Formula & Space group & Case & Theory & Remark & Result & measured \\
\hline
orthorhombic Ce$_{2}$TaC$_{2}$(0 1 2) surface & No. 71 & - & DFT (r2SCAN) & - & E$_{vac}$ − E$_{F}$ 2.72 eV & - \\
SrCaNd2Ga2O8 & P21 & - & DFT (r2SCAN) & - & splitting between the spin-up and spin-down conduction band minima 0.00 eV; splitting between the lowest and next conduction bands at the conduction band minimum 0.12 eV; smallest separation ΔE$_{min}$ to the next band for near-edge hole states 0.00 eV; hole effective mass in the lightest direction 1.58 m_0; maximum eigenvalue of the hole effective-mass tensor 21.25 m_0; magnitude of the exchange splitting of the valence band edge 0.00 eV & - \\
rhombohedral Ag$_{3}$ZnO$_{4}$ & No. 166 & - & r2SCAN+rVV10 & - & net magnetic moment μ 0.00 μ_B/atom & - \\
TlBaI3 & Pnma & - & DFT (r2SCAN) & - & formation energy -1.55 eV/atom & - \\
K3DySc2O6 & C2/m & - & hybrid DFT (HSE06) & - & formation energy -2.84 eV/atom & - \\
hexagonal MgBeC & No. 194 & - & DFT (r2SCAN) & - & crystallographic density D$_{x}$ 2.64 g/cm3; cohesive energy E$_{c}$ 4.34 eV/atom & - \\
C49 titanium disilicide & - & - & DFT (r2SCAN) & - & modulus of rigidity 115 GPa; Young's modulus 270 GPa & TiSi2 (C49, Cmcm): Young's modulus = 142 GPa (film, wafer curvature); TiSi2 (Fddd): shear modulus = 115 GPa \\
monoclinic Mg$_{2}$MnN$_{2}$ & No. 12 & neutral Mg vacancy (V$_{Mg}$) & r2SCAN+rVV10 & - & change in net spin moment caused by a single vacancy 0.00 μ_B & - \\
triclinic LiPb$_{4}$GdTh$_{6}$Cl$_{36}$ & No. 1 & - & r2SCAN+rVV10 & the magnetic order is undecided & net magnetic moment μ 0.15 μ_B/atom & - \\
tetragonal LaPt$_{3}$P & No. 129 & - & DFT (r2SCAN) & - & B$_{0}$ 163 GPa & - \\
pyrochlore yttrium iridate & - & - & DFT (r2SCAN) & - & formation energy -2.30 eV/atom & - \\
ZnThN2 & R-3m & - & r2SCAN+rVV10 & - & B$_{0}$ 153 GPa & - \\
Ta4TeSe4S3 & R3m & - & r2SCAN+D4 & - & formation energy -0.98 eV/atom & - \\
Mg2SiO4 & Fd-3m & - & r2SCAN, without spin-orbit coupling, over all directions & - & electron band mass 0.41 m_0 & - \\
gamma′-trinickel aluminide(1 1 1) surface & - & - & RPBE & - & energy of hydrogen adsorption with the revised Perdew–Burke–Ernzerhof (RPBE) functional -0.68 eV; E$_{ads}$ of OH (RPBE) -0.17 eV; RPBE-calculated ΔE$_{ads}$(H) − ΔE$_{ads}$(OH) -0.51 eV & - \\
monoclinic KNi$_{4}$Sc$_{16}$Ge$_{4}$Te$_{16}$ & No. 10 & - & r2SCAN+rVV10 & - & atomic volume 25.4 Å³ per atom & - \\
orthorhombic CuO$_{2}$ (copper dioxide) & No. 61 & - & r2SCAN+U & - & site magnetic moment (max.) 0.63 μ_B; μ$_{0M}$ 0.00 T; energy by which FM order is favored over the best competing order -38 meV per magnetic atom & - \\
orthorhombic CsMnN$_{2}$ & No. 64 & - & DFT (r2SCAN) & - & site magnetic moment (max.) 1.10 μ_B; μ$_{0M}$ 0.00 T; abs(P(E$_{F}$)) 0.00 %; energy by which FM order is favored over the best competing order -128 meV per magnetic atom & - \\
orthorhombic La$_{2}$SnO$_{5}$ & No. 62 & - & DFT (r2SCAN) & - & modulus of rigidity 52 GPa; Young's modulus 138 GPa & - \\
orthorhombic Ba$_{4}$Pt$_{4}$CdZn$_{2}$In & No. 16 & - & DFT (PBEsol) & - & crystallographic density D$_{x}$ 9.21 g/cm3; energy relative to competing phases 59 meV atom⁻¹; electronic density of states at the Fermi level N(E$_{F}$) 0.48 per eV per atom & - \\
cubic Ge(SeO$_{3}$)$_{2}$(1 0 0) surface & No. 205 & - & r2SCAN+rVV10 & - & surface formation energy 0.85 J/m^2 & - \\
tetragonal MgCuGaSn$_{3}$As$_{6}$ & No. 111 & - & r2SCAN+rVV10 & - & formation energy -0.25 eV/atom & - \\
LiV6Cu7 & C2/m & - & DFT (r2SCAN) & - & net magnetic moment μ 0.00 μ_B/atom & - \\
monoclinic Lu$_{2}$MgGeO$_{6}$ & No. 14 & - & hybrid DFT (HSE06) & - & formation energy -2.94 eV/atom & - \\